Relaxed structures from a DFT study of the reaction O-H* + InEt3 → O-InEt2* + C2H6 (first ligand exchange) on amorphous InGaZnO4 with 6.9 OH per nm²

They can include metastable forms, forms that only their symmetry keeps from distorting, and reference structures, such as a clean host or a free molecule. Many lattices were held, and may come from another functional. Learned potentials proposed many of the starting structures, and made any amorphous part.

A slab (4 C, 12 Ga, 23 H, 13 In, 55 O and 12 Zn atoms), relaxed in r2SCAN+rVV10 with the first 49 atoms held:
119
Lattice="10.829 0 0 0.3179 10.7511 0 0 0 27.5" pbc="T T F"
H 6.159 1.301 6.038
H 9.985 6.903 6
O 6.706 1.677 6.732
H 1.831 8.44 6.737
O 10.09 6.826 6.95
O 8.868 9.608 7.05
H 6.772 5.285 7.134
O 2.513 8.651 7.381
H 3.297 10.146 7.561
Zn 3.717 7.121 7.902
Zn 6.086 3.032 8.03
O 6.423 4.947 7.963
O 2.601 5.678 8.016
In 7.698 0.346 8.124
Zn 0.766 6.134 8.088
Ga 9.493 8.29 8.071
O 3.888 10.652 8.162
O 5.386 7.717 8.442
O 4.489 2.702 9.114
O 0.259 7.92 9.051
O 1.716 3.176 9.243
Zn 1.709 9.127 9.236
Ga 4.83 9.322 9.173
O 7.258 2.042 9.269
In 2.622 1.39 9.402
H 9.552 5.044 9.396
O 10.501 5.272 9.447
O 6.345 10.305 9.376
O 8.415 7.617 9.45
In 3.377 4.463 9.578
In 6.727 6.307 9.645
O 9.246 10.389 9.787
O 0.994 0.127 9.881
O 3.435 8.629 10.243
In 5.629 1.426 10.6
O 8.09 4.944 10.619
O 4.987 5.459 10.582
Ga 10.218 0.599 10.681
O 9.913 2.411 10.734
Zn 8.079 2.971 10.749
In 10.23 7.105 10.838
In 7.68 9.351 10.783
In 0.573 3.853 10.89
O 3.678 0.929 11.12
O 2.184 5.177 11.183
Zn 4.381 7.154 11.381
O 6.287 7.765 11.385
O 6.467 2.804 11.964
Zn 2.419 8.977 11.968
O 0.564 8.509 11.883
O 6.578 0.068 11.985
O 1.532 2.309 12.09
O 10.398 5.542 12.214
Zn 5.661 4.571 12.301
Ga 8.674 4.977 12.441
O 9.952 0.348 12.532
O 8.764 8.318 12.457
Ga 2.894 1.196 12.876
O 3.298 7.32 12.911
Ga 7.108 7.544 13.087
Ga 10.281 9.339 13.097
O 8.903 3.288 13.194
O 7.172 5.711 13.227
In 2.287 5.44 13.271
O 3.025 10.11 13.346
In 10.771 2.179 13.457
In 6.538 1.261 13.608
O 4.253 4.617 13.675
O 4.45 1.649 13.901
O 5.996 8.474 14.218
Zn 4.085 8.617 14.169
O 0.955 4.063 14.396
O 1.657 1.38 14.506
Ga 4.714 3.246 14.79
O 1.208 6.635 14.798
O 10.809 9.629 14.851
O 6.594 2.942 15.033
Ga 8.394 3.352 14.998
O 7.431 0.041 15.09
Zn 1.893 10.327 15.215
H 1.772 7.281 15.279
O 9.74 2.124 15.458
O 9.106 4.968 15.503
O 8.395 7.916 15.488
Ga 7.032 9.177 15.589
Ga 0.198 5.272 15.668
O 2.876 8.676 15.744
Zn 9.237 0.322 15.765
In 1.484 2.601 16.167
Zn 10.266 8.413 16.243
O 3.632 3.203 16.32
Ga 8.432 6.37 16.508
H 3.335 8.716 16.592
H 3.659 4.022 16.833
O 1.409 0.67 17.042
H 3.149 6.137 17.049
O 10.27 6.667 17.038
O 0.905 4.32 17.129
O 6.102 9.02 17.152
O 9.955 10.028 17.384
H 0.641 0.423 17.578
O 7.057 6.078 17.613
H 5.956 9.861 17.597
H 6.575 6.914 17.712
H 9.045 3.502 17.966
C 3.415 6.322 18.097
H 4.265 7.016 18.091
H 9.283 9.966 18.069
H 3.785 5.384 18.526
H 1.925 7.853 18.496
In 0.448 5.646 18.771
C 2.233 6.876 18.89
C 9.246 3.351 19.031
H 10.055 2.616 19.09
H 8.35 2.899 19.472
C 9.607 4.66 19.731
H 8.769 5.363 19.68
H 2.51 7.038 19.935
H 9.829 4.495 20.789

A slab (4 C, 12 Ga, 23 H, 13 In, 55 O and 12 Zn atoms), relaxed in r2SCAN+rVV10 with the first 49 atoms held:
119
Lattice="10.829 0 0 0.3179 10.7511 0 0 0 27.5" pbc="T T F"
H 6.159 1.301 6.038
H 9.985 6.903 6
O 6.706 1.677 6.732
H 1.831 8.44 6.737
O 10.09 6.826 6.95
O 8.868 9.608 7.05
H 6.772 5.285 7.134
O 2.513 8.651 7.381
H 3.297 10.146 7.561
Zn 3.717 7.121 7.902
Zn 6.086 3.032 8.03
O 6.423 4.947 7.963
O 2.601 5.678 8.016
In 7.698 0.346 8.124
Zn 0.766 6.134 8.088
Ga 9.493 8.29 8.071
O 3.888 10.652 8.162
O 5.386 7.717 8.442
O 4.489 2.702 9.114
O 0.259 7.92 9.051
O 1.716 3.176 9.243
Zn 1.709 9.127 9.236
Ga 4.83 9.322 9.173
O 7.258 2.042 9.269
In 2.622 1.39 9.402
H 9.552 5.044 9.396
O 10.501 5.272 9.447
O 6.345 10.305 9.376
O 8.415 7.617 9.45
In 3.377 4.463 9.578
In 6.727 6.307 9.645
O 9.246 10.389 9.787
O 0.994 0.127 9.881
O 3.435 8.629 10.243
In 5.629 1.426 10.6
O 8.09 4.944 10.619
O 4.987 5.459 10.582
Ga 10.218 0.599 10.681
O 9.913 2.411 10.734
Zn 8.079 2.971 10.749
In 10.23 7.105 10.838
In 7.68 9.351 10.783
In 0.573 3.853 10.89
O 3.678 0.929 11.12
O 2.184 5.177 11.183
Zn 4.381 7.154 11.381
O 6.287 7.765 11.385
O 6.467 2.804 11.964
Zn 2.419 8.977 11.968
O 0.567 8.502 11.888
O 6.578 0.068 11.983
O 1.537 2.32 12.097
O 10.4 5.541 12.216
Zn 5.662 4.573 12.301
Ga 8.675 4.977 12.441
O 9.964 0.343 12.535
O 8.769 8.319 12.45
Ga 2.897 1.198 12.875
O 3.296 7.32 12.913
Ga 7.118 7.545 13.087
Ga 10.286 9.334 13.103
O 8.905 3.286 13.189
O 7.175 5.712 13.23
In 2.28 5.447 13.277
O 3.026 10.115 13.337
In 10.776 2.18 13.458
In 6.545 1.258 13.607
O 4.248 4.616 13.671
O 4.456 1.646 13.895
O 6.007 8.485 14.211
Zn 4.098 8.627 14.153
O 0.964 4.073 14.421
O 1.662 1.381 14.508
Ga 4.719 3.245 14.78
O 1.2 6.646 14.831
O 10.815 9.611 14.86
O 6.597 2.94 15.03
Ga 8.397 3.344 14.993
O 7.448 0.044 15.086
Zn 1.896 10.326 15.212
H 1.777 7.29 15.302
O 9.743 2.112 15.442
O 8.412 7.908 15.448
O 9.113 4.952 15.51
Ga 7.055 9.178 15.577
Ga 0.206 5.276 15.704
O 2.901 8.692 15.723
Zn 9.257 0.308 15.767
In 1.49 2.602 16.169
O 3.64 3.192 16.316
Zn 10.268 8.386 16.258
Ga 8.401 6.362 16.471
H 3.342 8.725 16.58
H 3.709 3.98 16.868
O 1.405 0.671 17.042
O 10.221 6.64 17.083
O 0.895 4.305 17.162
O 6.147 9.008 17.151
O 9.951 10.008 17.385
O 6.952 6.096 17.486
H 0.646 0.428 17.59
H 6.504 6.949 17.602
H 5.983 9.844 17.599
H 2.673 6.741 17.664
H 9.32 2.761 17.768
H 9.278 9.956 18.07
H 1.707 8.124 18.173
C 2.39 7.346 18.532
In 10.89 5.378 18.847
C 9.212 2.78 18.857
H 3.299 7.852 18.886
H 8.264 4.732 19.021
H 8.304 2.216 19.108
H 10.062 2.22 19.262
C 9.148 4.207 19.398
C 1.744 6.497 19.62
H 2.454 5.762 20.016
H 9.072 4.21 20.49
H 1.424 7.11 20.466

A slab (4 C, 12 Ga, 23 H, 13 In, 55 O and 12 Zn atoms), relaxed in r2SCAN+rVV10 with the first 49 atoms held:
119
Lattice="10.829 0 0 0.3179 10.7511 0 0 0 27.5" pbc="T T F"
H 6.159 1.301 6.038
H 9.985 6.903 6
O 6.706 1.677 6.732
H 1.831 8.44 6.737
O 10.09 6.826 6.95
O 8.868 9.608 7.05
H 6.772 5.285 7.134
O 2.513 8.651 7.381
H 3.297 10.146 7.561
Zn 3.717 7.121 7.902
Zn 6.086 3.032 8.03
O 6.423 4.947 7.963
O 2.601 5.678 8.016
In 7.698 0.346 8.124
Zn 0.766 6.134 8.088
Ga 9.493 8.29 8.071
O 3.888 10.652 8.162
O 5.386 7.717 8.442
O 4.489 2.702 9.114
O 0.259 7.92 9.051
O 1.716 3.176 9.243
Zn 1.709 9.127 9.236
Ga 4.83 9.322 9.173
O 7.258 2.042 9.269
In 2.622 1.39 9.402
H 9.552 5.044 9.396
O 10.501 5.272 9.447
O 6.345 10.305 9.376
O 8.415 7.617 9.45
In 3.377 4.463 9.578
In 6.727 6.307 9.645
O 9.246 10.389 9.787
O 0.994 0.127 9.881
O 3.435 8.629 10.243
In 5.629 1.426 10.6
O 8.09 4.944 10.619
O 4.987 5.459 10.582
Ga 10.218 0.599 10.681
O 9.913 2.411 10.734
Zn 8.079 2.971 10.749
In 10.23 7.105 10.838
In 7.68 9.351 10.783
In 0.573 3.853 10.89
O 3.678 0.929 11.12
O 2.184 5.177 11.183
Zn 4.381 7.154 11.381
O 6.287 7.765 11.385
O 6.467 2.804 11.964
Zn 2.419 8.977 11.968
O 0.565 8.508 11.884
O 6.579 0.069 11.983
O 1.533 2.31 12.092
O 10.397 5.541 12.215
Zn 5.661 4.572 12.3
Ga 8.674 4.976 12.441
O 9.954 0.348 12.532
O 8.766 8.318 12.455
Ga 2.895 1.195 12.876
O 3.299 7.321 12.913
Ga 7.111 7.543 13.086
Ga 10.281 9.339 13.097
O 8.9 3.287 13.196
O 7.171 5.711 13.228
In 2.285 5.444 13.272
O 3.026 10.11 13.346
In 10.771 2.18 13.456
In 6.545 1.264 13.605
O 4.25 4.614 13.671
O 4.454 1.644 13.897
O 6 8.477 14.215
Zn 4.089 8.618 14.17
O 0.955 4.065 14.399
O 1.655 1.376 14.506
Ga 4.717 3.243 14.783
O 1.212 6.635 14.809
O 10.811 9.629 14.851
O 6.596 2.944 15.034
Ga 8.396 3.356 15.002
O 7.439 0.043 15.082
Zn 1.895 10.322 15.215
H 1.78 7.276 15.293
O 9.742 2.127 15.46
O 9.109 4.973 15.504
O 8.399 7.916 15.48
Ga 7.039 9.181 15.581
Ga 0.202 5.272 15.676
O 2.883 8.673 15.746
Zn 9.242 0.325 15.765
In 1.479 2.598 16.164
Zn 10.268 8.413 16.242
O 3.633 3.193 16.314
Ga 8.432 6.374 16.507
H 3.329 8.728 16.6
H 3.681 3.995 16.85
O 1.412 0.669 17.043
O 10.269 6.67 17.045
O 0.899 4.312 17.137
O 6.106 9.043 17.143
O 9.939 10.026 17.382
H 0.654 0.423 17.593
O 7.052 6.089 17.608
H 5.955 9.891 17.571
H 6.571 6.925 17.711
H 2.703 6.638 17.87
H 8.903 3.617 17.963
H 9.258 9.959 18.058
H 1.333 8.75 18.324
In 0.431 5.64 18.781
C 2.242 6.827 18.848
H 9.955 2.653 18.982
C 9.16 3.406 19.006
H 2.958 8.891 18.985
C 2.021 8.323 19.061
H 8.279 2.949 19.471
H 2.925 6.421 19.601
C 9.586 4.669 19.75
H 8.769 5.396 19.766
H 1.6 8.538 20.047
H 9.845 4.449 20.789

A slab (4 C, 12 Ga, 23 H, 13 In, 55 O and 12 Zn atoms), relaxed in r2SCAN+rVV10 with the first 49 atoms held:
119
Lattice="10.829 0 0 0.3179 10.7511 0 0 0 27.5" pbc="T T F"
H 6.159 1.301 6.038
H 9.985 6.903 6
O 6.706 1.677 6.732
H 1.832 8.44 6.737
O 10.09 6.826 6.95
O 8.868 9.608 7.05
H 6.772 5.285 7.134
O 2.513 8.651 7.381
H 3.297 10.146 7.561
Zn 3.717 7.121 7.902
Zn 6.086 3.032 8.03
O 6.423 4.947 7.963
O 2.601 5.678 8.016
In 7.698 0.346 8.124
Zn 0.766 6.134 8.088
Ga 9.493 8.29 8.071
O 3.888 10.652 8.162
O 5.386 7.717 8.442
O 4.489 2.702 9.114
O 0.259 7.92 9.051
O 1.716 3.176 9.243
Zn 1.709 9.127 9.236
Ga 4.83 9.322 9.173
O 7.258 2.042 9.269
In 2.622 1.39 9.402
H 9.552 5.044 9.396
O 10.501 5.272 9.447
O 8.415 7.617 9.45
O 6.345 10.305 9.376
In 3.377 4.463 9.578
In 6.727 6.307 9.645
O 9.246 10.39 9.787
O 0.994 0.127 9.881
O 3.435 8.628 10.243
In 5.629 1.426 10.6
O 8.09 4.944 10.619
O 4.987 5.459 10.582
Ga 10.218 0.599 10.681
O 9.913 2.411 10.734
Zn 8.079 2.971 10.749
In 10.23 7.105 10.838
In 7.68 9.351 10.783
In 0.573 3.853 10.89
O 3.678 0.929 11.12
O 2.184 5.177 11.183
Zn 4.381 7.154 11.381
O 6.286 7.765 11.385
O 6.467 2.804 11.964
Zn 2.419 8.978 11.968
O 0.554 8.522 11.879
O 6.559 0.07 11.99
O 10.426 5.549 12.219
O 1.53 2.347 12.291
Zn 5.697 4.58 12.263
Ga 8.694 4.988 12.446
O 9.99 0.362 12.54
O 8.75 8.316 12.45
Ga 2.934 1.226 12.833
O 3.261 7.356 12.891
Ga 7.098 7.549 13.105
Ga 10.243 9.35 13.077
O 8.929 3.303 13.168
O 7.176 5.717 13.212
In 2.263 5.451 13.287
O 2.945 10.183 13.335
O 4.234 4.654 13.542
In 6.478 1.266 13.622
In 10.762 2.168 13.644
O 4.383 1.717 13.918
O 5.932 8.503 14.154
Zn 4.042 8.6 14.172
O 0.982 4.085 14.553
Ga 4.724 3.38 14.753
O 1.251 6.631 14.843
O 10.723 9.598 14.844
O 1.446 1.298 14.928
O 6.559 2.98 14.963
Ga 8.34 3.396 14.959
Zn 1.803 10.179 15.017
O 7.305 0.039 15.119
H 1.804 7.262 15.346
O 9.067 5.004 15.428
O 9.555 2.106 15.453
O 8.227 7.924 15.519
Ga 6.877 9.187 15.599
Zn 9.099 0.332 15.821
Ga 10.953 5.363 15.754
O 2.889 8.732 15.768
In 1.874 2.825 16.193
O 3.806 3.611 16.289
Zn 10.159 8.416 16.257
Ga 8.386 6.356 16.511
H 3.473 8.913 16.521
O 10.198 6.683 16.978
O 5.705 9.108 16.999
H 5.993 1.311 17.134
O 0.668 4.241 17.212
O 9.879 10.022 17.366
O 6.967 5.878 17.511
H 5.755 9.899 17.548
H 6.367 6.631 17.594
H 7.575 3.252 17.704
O 2.576 1.86 17.977
H 0.918 4.695 18.023
C 6.072 1.732 18.143
H 8.269 1.687 18.138
H 9.287 9.987 18.122
C 7.441 2.378 18.35
In 4.413 3.118 18.301
H 3.298 5.505 18.619
H 1.935 1.715 18.68
H 5.905 0.924 18.867
H 7.572 2.735 19.375
C 3.635 4.816 19.403
H 5.518 5.83 19.831
H 2.741 4.478 19.941
C 4.611 5.511 20.351
H 4.165 6.399 20.814
H 4.925 4.848 21.163

A slab (4 C, 12 Ga, 23 H, 13 In, 55 O and 12 Zn atoms), relaxed in r2SCAN+rVV10 with the first 49 atoms held:
119
Lattice="10.829 0 0 0.3179 10.7511 0 0 0 27.5" pbc="T T F"
H 6.159 1.301 6.038
H 9.985 6.903 6
O 6.706 1.677 6.732
H 1.831 8.44 6.737
O 10.09 6.826 6.95
O 8.868 9.608 7.05
H 6.772 5.285 7.134
O 2.513 8.651 7.381
H 3.297 10.146 7.561
Zn 3.717 7.121 7.902
Zn 6.086 3.032 8.03
O 6.423 4.947 7.963
O 2.601 5.678 8.016
In 7.698 0.346 8.124
Zn 0.766 6.134 8.088
Ga 9.493 8.29 8.071
O 3.888 10.652 8.162
O 5.386 7.717 8.442
O 4.489 2.702 9.114
O 0.259 7.92 9.051
O 1.716 3.176 9.243
Zn 1.709 9.127 9.236
Ga 4.83 9.322 9.173
O 7.258 2.042 9.269
In 2.622 1.39 9.402
H 9.552 5.044 9.396
O 10.501 5.272 9.447
O 6.345 10.305 9.376
O 8.415 7.617 9.45
In 3.377 4.463 9.578
In 6.727 6.307 9.645
O 9.246 10.389 9.787
O 0.994 0.127 9.881
O 3.435 8.629 10.243
In 5.629 1.426 10.6
O 8.09 4.944 10.619
O 4.987 5.459 10.582
Ga 10.218 0.599 10.681
O 9.913 2.411 10.734
Zn 8.079 2.971 10.749
In 10.23 7.105 10.838
In 7.68 9.351 10.783
In 0.573 3.853 10.89
O 3.678 0.929 11.12
O 2.184 5.177 11.183
Zn 4.381 7.154 11.381
O 6.287 7.765 11.385
O 6.467 2.804 11.964
Zn 2.419 8.977 11.968
O 0.565 8.508 11.883
O 6.578 0.068 11.984
O 1.533 2.313 12.093
O 10.398 5.54 12.215
Zn 5.663 4.573 12.3
Ga 8.674 4.976 12.442
O 9.953 0.35 12.532
O 8.765 8.319 12.454
Ga 2.895 1.198 12.876
O 3.298 7.322 12.912
Ga 7.111 7.545 13.09
Ga 10.28 9.341 13.093
O 8.903 3.286 13.196
O 7.172 5.712 13.227
In 2.289 5.441 13.271
O 3.024 10.113 13.343
In 10.772 2.181 13.46
In 6.542 1.261 13.608
O 4.253 4.617 13.672
O 4.453 1.647 13.897
O 5.998 8.477 14.221
Zn 4.088 8.62 14.164
O 0.962 4.061 14.407
O 1.657 1.383 14.508
Ga 4.717 3.246 14.785
O 1.218 6.627 14.808
O 10.811 9.634 14.846
O 6.595 2.942 15.032
Ga 8.396 3.353 15.002
O 7.432 0.039 15.091
Zn 1.894 10.331 15.214
H 1.777 7.281 15.284
O 9.739 2.125 15.463
O 9.114 4.967 15.499
O 8.402 7.907 15.467
Ga 7.043 9.172 15.589
Ga 0.199 5.266 15.675
O 2.88 8.683 15.738
Zn 9.239 0.322 15.763
In 1.486 2.604 16.17
Zn 10.27 8.417 16.232
O 3.634 3.201 16.316
Ga 8.439 6.368 16.499
H 3.335 8.723 16.588
H 3.679 4.015 16.836
H 3.206 6.071 16.925
O 1.411 0.671 17.041
O 10.277 6.678 17.032
O 0.87 4.307 17.153
O 6.148 9 17.171
O 9.942 10.021 17.38
H 0.652 0.425 17.589
O 7.05 6.043 17.575
H 5.992 9.836 17.621
H 6.578 6.878 17.715
H 4.361 6.993 17.88
C 3.507 6.307 17.953
H 9.263 9.945 18.057
H 2.056 7.879 18.336
H 3.887 5.391 18.422
In 0.53 5.73 18.748
C 2.356 6.91 18.755
H 9.006 4.559 19.264
H 8.6 7.019 19.706
H 2.664 7.105 19.786
C 9.659 5.126 19.935
C 8.923 6.341 20.502
H 9.974 4.447 20.732
H 8.018 6.048 21.045
H 9.549 6.913 21.193
